Q: What does r²SCAN give for Fe2Co2N in P4/mmm?
A: The heat of formation is 0.0 eV per atom.